DFT results

D022 niobium trialuminide was studied in HSE06 hybrid DFT, where its density of states within about 0.4 eV of the Fermi level equals 0.121 states/eV per atom. A (0 1 0) slab of Pd1 V5 (C2/m) (9.1 Å thin film) was studied in r2SCAN meta-GGA, where its theoretical band gap equals 0.00 eV. Within MVS, a (11-20) slab of Mg4 Pt1 Si2 (R-3m) (8.8 Å thin film) is found to have a density of states within about 0.2 eV of the Fermi level of 0.419 states/eV per atom. Within r²SCAN+SOC, P1 Sc3 Te1 (P21/m) is found to have a density of states within about 0.4 eV of the Fermi level of 0.746 states/eV per atom.